First-principles data

Crystal; Symmetry; Case; Method; Result
yttrium iridium silicide (Y2Ir2Si); C2/c, No. 15; Br at an interstitial site; r2SCAN meta-GGA; "binding energy E_b of one inserted Br atom -1.60 eV; partial atomic volume of a single added Br atom 25.6 Å3; net cell magnetic moment change ΔM for one added Br atom 0.00 Bohr magnetons"
Li4Sr3Ge2N6; C2/m, No. 12; -; HSE06 hybrid DFT; "calculated minimum direct band gap 3.62 eV; calculated SOC-corrected band gap 3.39 eV"